Calculations on Al(N(CH3)2)F2 on the Al/Co-terminated CoAl(110) surface with rev-vdW-DF2 yield a shortest bond from adsorbate Al to surface Co of 2.36 Å, a shortest bond from adsorbate Al to surface Al of 2.80 Å, a shortest bond from adsorbate N to surface Al of 2.04 Å, a shortest bond from adsorbate F to surface Al of 1.95 Å, a Al-N bond length within the adsorbate of 1.95 Å and a C-N bond length within the adsorbate of 1.48 Å.